Task: estimate the r2SCAN result for orthorhombic LaMnNi4 (No. 65).
Answer: enthalpy of formation -0.25 eV/atom
Experiment gives LaMnNi4 (P6/mmm) a formation enthalpy of -32 kcal/mol (298 K, aluminum solution calorimetry).

Task: estimate the r2SCAN result for monoclinic Ca2Ag2Ge (No. 15).
Answer: interband part of Im ε(ω) at a photon energy of 3 eV 7.9 and interband part of Im ε(ω) at a photon energy of 5 eV 4.5